1. InCa₃P₃ in Pnma, substitutional Cr on the In site (Cr_In), Δμ at the growth limit of lowest defect ΔHf: r²SCAN with HSE06 band edges midgap formation energy 0.40 eV
2. tetragonal Mn3Ge in I4/mmm, (112) surface, ending in Mn3Ge over Mn3Ge: r²SCAN electron work function 4.4 eV
3. C₂H₈NNaO₆P₂ in P-1, Na vacancy defect (Vac_Na): r²SCAN+rVV10 with HSE06 band edges (remark: further charges may be stable) number of unpaired electrons in the 0 charge state 1, number of unpaired electrons in the -1 charge state 0.00
4. TaNdNaKO₅ in P4/nmm, substitutional Mn on the Ta site (Mn_Ta): r²SCAN with HSE06 band edges (remark: further charges may be stable) PL FWHM (300 K, electron capture, initial charge 0) 0.73 eV
5. β-Mg₂P₂O₇ in C2/m, substitutional Sc on the Mg site (Sc_Mg), Δμ at the growth limit of lowest defect ΔHf: r²SCAN with HSE06 band edges formation energy at the VBM for charge state +1 -3.05 eV, formation energy at the VBM for charge state 0 2.91 eV
6. spinel Sn3N4 in Fd-3m, (111) surface, ending in half a plane of Sn over Sn and 3 N, from the bulk band edges: r²SCAN CBM depth below vacuum 4.7 eV
7. Sn₂Rh(001) surface in Cmce, terminated by half a plane of Sn over Sn: r²SCAN specific surface energy 1.2 J/m2
8. Bi₂AgLiS₄ in P2/m, Bi vacancy defect (Vac_Bi), Wyckoff 1e, x = 0.5, y = 0.5, z = 0: r²SCAN with HSE06 band edges (0/-1) defect level above the top of the valence band 0.00 eV, (0/-1) defect level below the bottom of the conduction band 1.19 eV, (-1/-2) defect level above the top of the valence band 0.00 eV, (-1/-2) defect level below the bottom of the conduction band 1.18 eV, (-2/-3) defect level above the top of the valence band 0.01 eV, (-2/-3) defect level below the bottom of the conduction band 1.18 eV